Calculated properties

- Ru(0001) with a quarter monolayer of atomic oxygen adsorbed at hcp hollows in a (2×2) arrangement, surface Ru atom (bonded to 9 Ru, and to F of the adsorbate; 1.2 Å below the adsorbate-free surface's top heavy atom) beside intact adsorbed CH2F2, adsorbed at a surface density of 0.99 × 10¹⁴ per cm²: r2SCAN+rVV10 shortest Ru-Ru bond distance 2.56 Å, maximum Ru–Ru bond length 2.71 Å, Ru–F bond length to the adsorbate 2.38 Å
- amorphous In-Ga oxide (In:Ga = 1:5), O atom (neighbours Ga at 1.89 Å (which has 4 O), Ga at 1.92 Å (4 O), In at 2.25 Å (5 O), In at 2.53 Å (5 O); 2.51 Å from the defect) at an O vacancy (charge +2; the missing O was bonded to 1 In and 3 Ga; nearest metals In at 2.0 Å, Ga at 2.2 Å, Ga at 2.4 Å, Ga at 2.8 Å and Ga at 3.3 Å), 1 eV broadening, energy scale calibrated to ZnO's measured peak: r2SCAN with a full core hole (remark: such values missed their lab check; a learned potential made the glass; includes a lasting rearrangement of the glass) O K-edge absorption onset at a cross section of 0.25 Mb 532.36 eV, absorption-weighted mean photon energy ⟨E⟩ at the O K edge from 528 to 548 eV 538.42 eV, O K-edge XAS peak position (1st of 3 peaks) 533.5 eV, hν at the 2nd of 3 O K-edge absorption maxima 537.1 eV, O K-edge XAS peak energy E_peak (3rd of 3) 540.1 eV
- tantalum(IV) carbide [#225], phosphorus diffusing interstitially, equilibrium configuration P replacing C (host C ejected), highest transition state for diffusion in 3D, 2-fold C coordination: r²SCAN partial charge on phosphorus from Bader analysis 0.30 e, P Bader volume 10.2 Å3
- ferromagnetic Ni(111) with one Ni atom at a depth of 2.0 Å replaced by Sc: rev-vdW-DF2 Sc height above the topmost atoms of the clean surface -1.87 Å, Sc displacement from the ideal lattice site 0.13 Å, closest scandium–nickel contact distance 2.50 Å, net charge on scandium (Bader partitioning) 1.33 e, change in slab magnetic moment -3.2 μ_B, maximum host-atom displacement 0.19 Å
- C vacancy near the interface of nitrided SiO2 on the polar faces of 4H-SiC, 3.2 Å into the 4H-SiC from interface 2, the C face, (000-1), of 4H-SiC against nitrided SiO2, at a site bonded to 4 Si: TASK (remark: one site in one model; includes a wider rearrangement of the stack; the carrier is trapped on other atoms nearby; involves a charge that breaks a bond of the interface's own; the same calculation in HSE06 missed its lab check) effective U for charge state 0 1.43 eV, effective U for charge state -1 0.59 eV
- atomic N adsorbed on α-cristobalite SiO2(101) with 4.9 Cl per nm², adsorbate surface density 0.61 × 10¹⁸ m⁻²: HSE06-D3//r2SCAN+rVV10 (remark: not checked against measurements; at best metastable, as a reacted form is lower in r2SCAN+rVV10) adsorption energy E_ads (negative = exothermic) -0.09 eV, adsorption energy E_ads, with ½ E(N2) as the adsorbate reference 4.82 eV
- gallium mononitride, manganese–arsenic complex (Mn(Ga)–As(N)), charge +1, spin 3/2, about Cs symmetry, nucleus: Ga with 4 N at 1.93 to 1.95 Å, 3.29 Å from the atom with the most spin, mean of 2 alike: DD-PBE0 on HSE06 geometries integrated spin magnetization in the atom's Voronoi volume 0.011 electrons
- AlN:Te (P63mc, [Te] = 3.0×10²¹ cm⁻³, 6.25% of N sites), regularly spaced neutral dopants, constrained to the pristine r2SCAN cell, no SO coupling: TASK on r2SCAN geometries (remark: not checked against measurements; the structure may be peculiar to so small a cell) theoretical Ē(third-lowest majority-spin in-gap impurity band) − E_VBM 2.45 eV, theoretical bottom of the third-lowest majority-spin impurity band in the gap (above the valence band edge) 1.97 eV, theoretical top of the third-lowest majority-spin impurity band in the gap (above the valence band edge) 2.69 eV, filling of the third impurity band from the bottom of the gap, majority spin 100 %, share on Te of the third-lowest majority-spin impurity band in the gap 2.0 %, share on Te's neighbors of the third-lowest majority-spin impurity band in the gap 37 %
- an extra Co atom in amorphous HfAl2O5, charge -1, mean over cells' lowest sites: r²SCAN (remark: this method missed its lab check; a learned potential made the glass) shortest interatomic distance from Co 2.10 Å
- pristine (110) surface of rutile SnO2, ordered monolayer of the sulfonic acid C18H38O3S (R-SO3H → RSO3* + H*, R = octadecyl, H* on a surface anion), areal density 3.11 nm⁻², 2-molecule supercell: rev-vdW-DF2 (remark: not checked against measurements; sensitive to the slab's thickness) ΔE_rxn per molecule (vs uncoated surface + gas, negative if favourable) -4.03 eV, grafting energy per unit area from the vapour onto the ungrafted surface (negative = favourable) -12.5 eV/nm²
- a-InGaZnO4, O atom (bonded to 4 Zn; 2.61 Å from the defect) at an O vacancy with one H 2.3 Å away (charge +1; as H on metal; the missing O was bonded to 1 In, 1 Ga and 2 Zn; the metals nearest to the vacant site are Ga at 2.0 Å, Zn at 2.2 Å, Zn at 2.4 Å, In at 3.0 Å and Ga at 3.1 Å): LAK on r2SCAN geometries (remark: such values missed their lab check; a learned potential made the glass; the sign means little, as η is near 1) ¹⁷O quadrupolar coupling constant C_Q 1.48 MHz
- indium zinc oxide (amorphous, 2 In per 1 Zn), O atom (bonded to 2 In and 1 Zn; 3.37 Å from the defect) at interstitial H (charge -1; as a hydroxyl; nearest metals In at 2.4 Å, In at 2.5 Å, Zn at 2.6 Å, In at 2.7 Å and In at 2.8 Å): r²SCAN (remark: not checked against measurements; a learned potential made the glass; it may ionize in a larger cell; metals trap two of the electrons, and in HSE06 such forms are almost never as stable as charge +1; includes a lasting rearrangement of the glass; without the cell's charged background, about 0.2 eV higher per unit of positive charge; with the core hole its sign may differ) initial-state chemical shift of the O 1s binding energy from its mean in the defect-free film -0.42 eV, initial-state oxygen 1s core-electron binding energy minus that of the same atom without the defect 0.02 eV